Computed values

With WC, we obtain for InAlCa (I4/mmm, no. 139) (remark: doubtful: it includes the strain energy of another functional's geometry) a formation energy per atom of -0.3 eV per atom.
Calculations on ordered Sn<sub>0.0625</sub>Ge<sub>0.75</sub>Si<sub>0.1875</sub> (P3m1, no. 156) ((0001)-plane biaxial strain: -3%) with DFT-r2SCAN yield an out-of-plane strain normal to (0001) of 1.158 %.
Calculations on Sc<sub>4</sub>O (Pm-3m, no. 221) with DFT-HSE06 (remark: without LO-TO splitting) yield a maximum zone-center phonon frequency (no LO-TO splitting) of 296 cm^-1.
Calculations on Ag2Cu2TiTe4 (I-42m) (+1.5% biaxial strain in the (001) plane) with DFT-r2SCAN (remark: without LO-TO splitting) yield a maximum zone-center phonon frequency (no LO-TO splitting) of 271 cm^-1.